formula	symmetry	case	method	remark	result
monoclinic HfO2	-	Si_Hf-S_O	r2SCAN meta-GGA	the host may rearrange around S_O–Si_Hf(+8); S_O–Si_Hf(+8) may not be converged; a level of S_O–Si_Hf may be missing	metastable (+7/+8) level relative to the valence band maximum 0.84 eV
CuHg2BS4	#82	N_S center	DD-RSH-CAM	-	(-1/0) level relative to the valence band maximum 1.13 eV; (-1/0) level's depth below the conduction band minimum 0.37 eV
Al2Ge2O7	#15	V_Al center, in the growth that favours it most	r2SCAN with HSE06 band edges	further charges may be stable	formation energy in the -3 charge state with the Fermi level at the valence band maximum 14.48 eV
MgHg2S3	#44	H_i center, in the growth that favours it most	r2SCAN+rVV10 with HSE06 band edges	-	formation energy in the +1 charge state with the Fermi level at the valence band maximum -0.03 eV; formation energy in the 0 charge state with the Fermi level at the valence band maximum 1.50 eV
LiScF4	#88	(112)-oriented surface, outermost layer F, subsurface F and F, from the bulk band edges	HSE06 hybrid DFT	-	IP 10.71 eV
KHoW2O8	C2/c	(110) surface, ending in O over 2 O, from the bulk band edges	HSE06 hybrid DFT	4f levels left out	electron affinity χ 2.87 eV
W0.938Cr0.062Te2	#194	random solid solution	r2SCAN+rVV10	-	mixing enthalpy ΔH_mix 10.4 meV/atom; interaction parameter Ω 0.532 eV per shared site; net spin magnetic moment per atom 0.00 μ_B/atom; density 9.27 g/cm^3; excess volume relative to Vegard's law 0.0 %
HgZn2Se3	#9	H_i center	HSE06 hybrid DFT	-	(0/+1) level relative to the valence band maximum 1.44 eV; (0/+1) level's depth below the conduction band minimum 0.00 eV
paralstonite BaCa(CO3)2	-	H_i center, in the growth that favours it most	r2SCAN with HSE06 band edges	-	energy of defect formation with the Fermi level at the gap centre 1.93 eV
Ho4NiGa12	#229	(110)-oriented surface, outermost layer a half-occupied layer of Ga, subsurface 2 Ga and Ho2NiGa2	r2SCAN meta-GGA	-	WF 4.17 eV
CuAu-I InAlAs2	-	C_As center	HSE06 hybrid DFT	-	(-1/0) level relative to the valence band maximum 0.04 eV; (-1/0) level's depth below the conduction band minimum 1.49 eV
Ti5Si3B	#193	(10-10)-oriented surface, outermost layer Si, subsurface Ti	r2SCAN meta-GGA	-	tensile surface stress τ averaged over in-plane directions 2.6 N/m
ThSi	#62	(101)-oriented surface, outermost layer Th, subsurface Th and, on the other side, outermost layer Th, subsurface Si	r2SCAN meta-GGA	-	average surface energy of the two slab faces 1.39 J m-2; average isotropic surface stress (positive = tensile) 1.7 N/m
inverse spinel MgGa2O4	#74	Al_Mg center	r2SCAN with HSE06 band edges	-	(0/+1) level relative to the valence band maximum 4.51 eV; (0/+1) level's depth below the conduction band minimum 0.04 eV
HfZrO4	#7	F_O-F_O, an ordered alloy	HSE06 hybrid DFT	-	E_bind for Fermi level at the host's own trapped hole's level (positive if bound) -0.16 eV; E_bind for Fermi energy at mid-gap (positive if bound) -0.16 eV; E_bind for neutral defects (positive if bound) 0.15 eV
Dion–Jacobson CsBa2Ta3O10	-	-	r2SCAN with HSE06 band edges	-	p-type doping limit above the VBM 1.62 eV
TaMoC	#129	-	r2SCAN meta-GGA	-	N(EF) with SOC 0.56 per eV per atom
LuNiSn4	Cmmm	(130) surface, ending in Sn over Sn and Sn and, on the other side, ending in Sn over Sn and NiSn	r2SCAN meta-GGA	-	average surface energy of the two slab faces 0.68 J m-2; average isotropic surface stress (positive = tensile) 2.0 N/m
Cd3SeS2	Fdd2	N on S's site, site 8a at 0 0 0.63	r2SCAN+rVV10 with HSE06 band edges	-	(-1/0) level relative to the valence band maximum 0.56 eV; (-1/0) level's depth below the conduction band minimum 1.33 eV
YNiAl3	#62	(101)-oriented surface, outermost layer Al, subsurface Al and Y	r2SCAN meta-GGA	-	out-of-plane displacement of outer aluminum atoms (positive away from the slab centre) -0.14 Å
zinc-blende GaP	F-43m	Mg on Ga's site next to S on P's site	HSE06 hybrid DFT	-	E_bind for (Mg_Ga–S_P)⁰ from Mg_Ga⁻¹ + S_P⁺¹ (positive if bound) 0.83 eV
Y7ScO12	#15	O vacancy migration, ion charge: -2, path: the easiest that leads in all three directions	r2SCAN on a learned potential's paths	-	migration energy for three-dimensional diffusion 1.10 eV
Mg2TeS	P3m1	self-trapped electron	r2SCAN+rVV10	no self-trapped carrier was found	trapping energy E_trap 0.00 eV
MgTiIrAl	F-43m	Si on Al's site	r2SCAN with HSE06 band edges	-	(0/+1) level relative to the valence band maximum 1.61 eV; (0/+1) level's depth below the conduction band minimum 0.01 eV
Fe6GaSi	P4/mmm	(001) surface, ending in FeGa over 2 Fe	r2SCAN meta-GGA	-	WF 3.81 eV
zinc blende InP	-	H_i-Cd_In	HSE06 hybrid DFT	-	magnetic moment (q = 0) 0 μB
Y4PtS2	#63	(001)-oriented surface, outermost layer S, subsurface Y and S	r2SCAN meta-GGA	-	WF 3.91 eV
Ba6Mn5O16	#64	(010)-oriented surface, outermost layer BaO (out of BaMnO), subsurface MnO, 2 O, BaO, Mn (out of BaMnO) and BaO	r2SCAN+U	-	surface formation energy 0.79 J m-2
BaSi6N8	#44	V_Si center, site 4d at 0 0.37 0.48	r2SCAN with HSE06 band edges	-	(-3/-2) level relative to the valence band maximum 2.92 eV; (-3/-2) level's depth below the conduction band minimum 1.60 eV; (-4/-3) level relative to the valence band maximum 4.22 eV; (-4/-3) level's depth below the conduction band minimum 0.29 eV
Sr4RhTaO8	#65	Li_Sr center, site 4j at 0 0.15 0.5, in the growth that favours it most	r2SCAN with HSE06 band edges	further charges may be stable	formation energy in the 0 charge state with the Fermi level at the valence band maximum 1.33 eV; formation energy in the -1 charge state with the Fermi level at the valence band maximum 2.02 eV
YOF	Pnma	(101) surface, ending in F over F	r2SCAN meta-GGA	-	ESS − EV (filled surface states) 0.35 eV; energy of the lowest unoccupied surface state below the CBM 0.43 eV; tensile surface stress τ averaged over in-plane directions 1.7 N/m
HoRh2Ge2	#139	(103)-oriented surface, outermost layer Rh, subsurface Ge	r2SCAN meta-GGA	-	out-of-plane displacement of outer rhodium atoms (positive away from the slab centre) -0.37 Å